First-principles data

* HfWO4 (No. 14), -1% uniaxial strain along [010]: DFT-LDA longest Hf–neighbour distance in the first coordination sphere 2.123 angstrom, mean transverse normal strain 0.409 %
* HfZr3O8 (No. 38): DFT (PBE) longest Hf–neighbour distance in the first coordination sphere 2.074 angstrom
* HfCl4 (hafnium tetrachloride) (No. 13), -2% uniaxial strain along [001]: PBE+D3(BJ) longest Hf–neighbour distance in the first coordination sphere 2.652 angstrom, mean transverse normal strain 0.625 %
* AgCrHfS4 (No. 10), -0.8% uniaxial strain along [100]: DFT (PBEsol) longest Hf–neighbour distance in the first coordination sphere 2.508 angstrom, mean transverse normal strain 0.236 %
* ferroelectric orthorhombic hafnia, +3% uniaxial strain along [100]: DFT (PBE) longest Hf–neighbour distance in the first coordination sphere 2.387 angstrom, mean transverse normal strain -0.468 %
* SrSc2HfO6 (No. 44): DFT (PBEsol) longest Hf–neighbour distance in the first coordination sphere 2.082 angstrom
* HfSiO4 (hafnium silicate) (No. 69), +2.4% biaxial strain in the (100) plane: DFT (PBEsol) longest Hf–neighbour distance in the first coordination sphere 1.956 angstrom, strain perpendicular to the (100) plane -2.549 %